Computed values

Zr₃AlSe (space group Cmcm, orthorhombic) | DFT-HSE06 | calculated band gap 0.0 eV
Ti₂Pd₃ (space group Cmcm, orthorhombic), (100) facet, 14.1 Å slab | DFT-PBEsol | surface energy 2.1 J/m2
Cu₄In₄Te₃SeS₄ (space group P1, triclinic) | DFT-HSE06 | energy of formation -0.5 eV/atom
YSc3In2N6 (space group C2) | DFT-HSE06 | calculated widest gap near the Fermi level 2.621 eV | calculated gap between filled and empty levels 2.621 eV
Ag₂Cu₂TeO₆ (space group C2/m, monoclinic), (010) facet, 8.8 Å slab | DFT-r2SCAN (remark: not the ground state) | largest spin moment on one atom 0.640 μB
RbLiCl₂ (space group Cmcm, orthorhombic) | r²SCAN0 | calculated widest gap near the Fermi level 7.655 eV | calculated gap between filled and empty levels 7.655 eV
CaNi2P4 (space group Fddd), (100) surface, 3.8 Å film | DFT-r2SCAN | calculated band gap 0.0 eV
ScTe3 (space group Cmcm) | N12-SX | calculated band gap 0.0 eV